DFT results

The (111) intrinsic stacking fault in cubic InP [F-43m, cubic] (2% in-plane biaxial compression) was studied in DFT (r2SCAN) (remark: not checked against measurements), where its fault energy per unit area equals 13.1 mJ/m².

the intrinsic stacking fault on (111) in a random diamond-cubic Ge0.75Sn0.25 alloy (without solute segregation) was studied in PBEsol on r2SCAN geometries (remark: the same calculation in r2SCAN missed its lab check), where its SFE equals 61.4 mJ/m².

The coherent twin boundary on (10-11) in Be [P63/mmc] was studied in PBEsol on r2SCAN geometries (remark: not checked against measurements), where its fault energy per unit area equals 450 mJ/m².

Within LDA on r2SCAN geometries, the (111) coherent twin boundary in cubic Si [Fd-3m, cubic] (p = 10×10²⁰ cm⁻³) (remark: not checked against measurements) is found to have a fault energy per unit area of 4.3 mJ/m².

The intrinsic stacking fault on (111) in BN [F-43m] was studied in HSE06 on r2SCAN geometries, where its fault energy per unit area equals 209 mJ/m².

Within PBEsol on r2SCAN geometries, the (10-10) IDB* in hexagonal InN [P63mc, hexagonal] (3% tensile strain normal to the plane, including the work done against the constant normal stress) (remark: not checked against measurements) is found to have a fault energy per unit area of 166 mJ/m².

Within LDA on r2SCAN geometries, the extrinsic SF on (111) in cubic InAs [F-43m, cubic] (remark: not checked against measurements) is found to have a fault energy per unit area of 34.3 mJ/m².

Within PBEsol on r2SCAN geometries, the antiphase boundary on (110) in RuAl [Pm-3m] (with a shift of 1/2[1-11], after sliding sideways from the ideal structure, under 3% tensile strain along the plane's normal, counting the work against that constant stress) (remark: the same calculation in r2SCAN missed its lab check) is found to have a fault energy per unit area of 401 mJ/m².